{"formula": "amorphous oxide of In and Ga in the atomic ratio 1:2", "case": "H atom (of a hydroxyl; nearest O at 0.976 and 2.17 Å; its O has Ga at 1.87 Å (which has 4 O), Ga at 1.96 Å (6 O)) at interstitial H (charge +1; as a hydroxyl; nearest metals Ga at 2.4 Å, Ga at 2.5 Å, In at 3.0 Å, Ga at 3.2 Å and Ga at 3.3 Å)", "xc": "DFT-r2SCAN", "remark": "such values missed their lab check, which had only other elements; a learned potential made the glass; includes a lasting rearrangement of the glass", "²H quadrupolar coupling constant (C_Q) [MHz]": 0.264, "EFG asymmetry parameter η": 0.06}
{"formula": "α-cristobalite SiO2(101) with 4.9 single silanols per nm²", "case": "reaction O-Sb(OEt)2* + H2O + H2O → O-Sb(OH)(OEt)* + EtOH + H2O (co-reactant's ligand exchange; following O-H* + Sb(OEt)3 → O-Sb(OEt)2* + EtOH; the grafted Sb is bonded to one O of the surface), 1.63 nm² cell", "xc": "r²SCAN+rVV10", "ZPE shift of the forward reaction barrier, from the adsorbed state [eV]": -0.13, "change in the transition-state energy on including ZPE, versus separated reactants [eV]": 0.08, "zero-point correction to the co-adsorption energy of both molecules before reaction [eV]": 0.21, "difference in zero-point energy between the separated products and the separated reactants (products minus reactants) [eV]": 0.03}
{"formula": "near-interfacial O vacancy in the am-Al2O3/SnO(001) heterostructure", "case": "layer: amorphous Al2O3, distance from interface 2: 1.5 Å, bonded atoms: 3 Al", "xc": "r²SCAN+rVV10", "remark": "one site in one model; one charge is only metastable; a lower structure may be missing; the same calculation in HSE06 missed its lab check", "trap energy E_T − E_V for the +2/+1 transition, with respect to the SnO valence band [eV]": -0.61, "trap energy E_T − E_V for the +2/0 transition, with respect to the SnO valence band [eV]": -0.57}
{"formula": "tetragonal germania", "case": "interstitial titanium", "xc": "r²SCAN with HSE06 band edges", "remark": "a lower state may be missing; an unsure finite-size correction; such peaks were too low in GaN", "luminescence peak if a centre of charge +2 captures a hole radiatively [eV]": 0.87}
{"formula": "amorphous Si2N2O at surface coverages of 1.7 nm⁻² for NH2, 3.4 nm⁻² for OH and 3.4 nm⁻² for NH", "case": "band of the Si-O stretch of OH bonded to Si (the higher in wavenumber of 2 such; 3 modes per cell), 1.2 nm² per periodic cell", "xc": "rev-vdW-DF2", "remark": "not checked against measurements; one small patch, and a learned potential made the glass", "IR intensity per cell with the field normal to the surface [km/mol]": 140}
{"formula": "C on O's site with added H near the interface of amorphous SiO2 on amorphous InGaZnO4", "case": "2.2 Å into the amorphous InGaZnO4 from interface 2", "xc": "HISS", "remark": "one site in one model; the glass itself may hold the carrier; the passivant doesn't stay bonded at the defect; includes a wider rearrangement of the stack; an unsure charge correction; the same calculation in HSE06 missed its lab check", "(+7/-1) charge transition level above the VBM of amorphous InGaZnO4 [eV]": 3.48}
{"formula": "HfO2 (amorphous, 6.7 surface OH per nm²)", "case": "N atom (in C8H24N4Ta; bonded to 2 C and Ta; one of 3 alike) of the adsorbed product of the step O-H* + Ta(NMe2)5 → O-Ta(NMe2)4* + HNMe2, at a coverage of 0.84/nm²", "xc": "PBEsol ΔSCF on r²SCAN+rVV10 geometries", "remark": "not checked against measurements; one small patch, and a learned potential made the glass; the product may have lower forms", "ΔBE(N 1s) referenced to N with 2 C neighbors and one Ta neighbor in gaseous Ta(NMe2)5, 5-atom average [eV]": -0.19}
{"formula": "amorphous oxide of Ga and Zn in the atomic ratio 1:1", "case": "Ga atom (bonded to 4 O; 3.25 Å from the defect) at interstitial H (charge -1; as H on metal; nearest metals Zn at 1.6 Å, Zn at 1.7 Å, Ga at 2.8 Å, Ga at 3.3 Å and Zn at 3.4 Å)", "xc": "DFT-r2SCAN", "remark": "such values missed their lab check; a learned potential made the glass; usually not the lowest form at this charge; includes a lasting rearrangement of the glass", "⁷¹Ga quadrupolar coupling constant C_Q [MHz]": 12.7, "EFG asymmetry parameter η": 0.41}
{"formula": "a-InGaZnO4 cooled at a rate of 3 × 10¹² K/s", "case": "O atom (neighbours Ga at 1.89 Å (which has 5 O), In at 2.14 Å (6 O), In at 2.24 Å (4 O), In at 2.28 Å (6 O); 2.93 Å from the defect) at an O vacancy holding one H (charge 0; as H on metal; the missing O was bonded to 2 In and 1 Zn; nearest metals In at 1.9 Å, In at 2.1 Å, Zn at 2.1 Å, Ga at 3.3 Å and Zn at 3.4 Å)", "xc": "DFT-r2SCAN", "remark": "a learned potential made the glass; it may ionize in a larger cell; this form is never the stable one in HSE06", "spin-up minus spin-down s-electron count in the atomic PAW sphere [electrons]": 0.006, "n_p↑ − n_p↓ within the atomic PAW sphere [electrons]": 0.030}
{"formula": "Mo(110) with no preadsorbed species", "case": "band of the Al-C stretch of CH3 bonded to Al (mixed with the rock of CH3 bonded to Al; one mode per cell) at the reacting site after the step AlMe2(OiPr) → AlMe(OiPr)* + Me*, 1.1 nm² per periodic cell", "xc": "rev-vdW-DF2", "remark": "not checked against measurements; the product may have lower forms", "IR intensity per cell with the field normal to the surface [km/mol]": 14}
{"formula": "an O vacancy with added 2 H near the interface of amorphous Al2O3 on amorphous SiO2", "case": "2.6 Å into the amorphous Al2O3 from interface 1", "xc": "DFT-r2SCAN", "remark": "one site in one model; a nearby site is lower; a lower state of another sort isn't counted; a lower structure may be missing; the passivant doesn't stay bonded at the defect; an unsure charge correction; not checked against measurements", "E_bind(2 H) referenced to free atoms, positive for binding, at E_F = E_V of a-Al2O3 [eV]": 7.49}
{"formula": "monoclinic zirconium dioxide", "sg": "P21/c, #14", "case": "lithium at the zirconium position, charge state -2, total spin 1/2, approximate point group C1", "xc": "DD-PBE0 on HSE06 geometries", "remark": "this charge is never the stable one", "summed spin population Σρ(Li) [electrons]": 0.00, "summed spin population Σρ(O) [electrons]": 1.03, "summed spin population Σρ(Zr) [electrons]": -0.03}
{"formula": "β-gallium(III) oxide", "case": "hafnium–zinc complex (Hf_Ga–Zn_Ga), charge +1, spin 1/2, on the Ga site with 4 O at a mean 1.84 Å and the Ga site with 6 O at a mean 2.00 Å, about C1 symmetry, nucleus: Zn with 4 O at 1.90 to 1.98 Å, part of the defect, 1.98 Å from the atom with the most spin", "xc": "DFT-HSE06", "remark": "the isotropic part lacks core polarization", "smallest-magnitude principal value of the ⁶⁷Zn hyperfine tensor [MHz]": -9.26, "zinc-67 hyperfine interaction along the principal axis of intermediate coupling strength [MHz]": -9.52, "⁶⁷Zn principal hyperfine coupling constant (largest in magnitude) [MHz]": -12.8}
{"formula": "As vacancy near the interface of Al2O3 on an As-terminated In0.5Ga0.5As(001) surface", "case": "site 9.7 Å inside In0.5Ga0.5As from interface 1, where the upper (001) face of In0.5Ga0.5As, terminated by As, meets Al2O3, with 2 Ga and 2 In nearest neighbours", "xc": "DFT-HSE06", "remark": "one site in one model; one charge is only metastable; the defect moves or rebonds away from this site; not converged with the cell's size; this method missed its lab check", "defect level above the In0.5Ga0.5As VBM for a change of charge from -2 to -3 with atoms frozen in the initial-state geometry [eV]": 1.08, "lattice relaxation energy following the vertical -2 → -3 transition [eV]": 0.23, "defect level above the In0.5Ga0.5As VBM for a change of charge from -3 to -2 with atoms frozen in the initial-state geometry [eV]": 0.68, "lattice relaxation energy following the vertical -3 → -2 transition [eV]": 0.18, "ΔQ = (Σ m_i ΔR_i²)^½ between charge states -2 and -3 [amu^½ Å]": 5.8}
{"formula": "breaking of the Ge-Si bond in a cluster model of SiGe, GeH2(SiH3)-SiH3, on reaction with F⁻ in the aqueous phase", "case": "direct path (no adduct), 1 extra explicit water, 1 M etchant", "xc": "r²SCAN-D4/SMD//B3LYP-D4", "remark": "this method missed its lab check; with so few waters the separated reactants lie too high, so the etchant seems too reactive", "ΔG_RC relative to isolated reactants (T = 25 °C) [kJ mol⁻¹]": 27.9, "Gibbs energy of the first transition state relative to the separated reactants (Ge-F forms, Ge-O forms and Ge-Si breaks, 25 °C) [kJ/mol]": 130.4, "ΔG of the intermediate vs. separated reactants (bond broken, new group bound to the center, 25 °C) [kJ mol⁻¹]": 124.3, "relative Gibbs energy of TS2 (hydrogen transfer, 25 °C, separated reactants as zero) [kJ mol⁻¹]": 123.8, "Gibbs energy ΔG of the post-reactive complex relative to the reactants at infinite separation (25 °C) [kJ mol⁻¹]": 37.7}
{"formula": "the reaction Ru(chd)(CO)* → Ru(chd)* + CO* on Ru(10-11)", "case": "chd: 1,3-cyclohexadiene", "xc": "harmonic transition-state theory on RPBE//rev-vdW-DF2", "remark": "an adsorbate's ring lies on the surface, and has nearly left its metal; the barrier may be far too high, as the path may not begin at the reactant's lowest pose", "log10 k_fwd (s⁻¹) at 200 °C": 9.2, "log10 k_fwd (s⁻¹) at 300 °C": 9.9, "log10 k_fwd (s⁻¹) at 400 °C": 10.4, "log10 of the reverse rate constant in s⁻¹ at 300 °C, per site at unit coverages": 8.4}